Q: What does GGA-PBEsol give for Ni3Cu3Ga2 (Pmmm)?
A: The density of states within about 0.2 eV of the Fermi level is 0.350 states/eV per atom.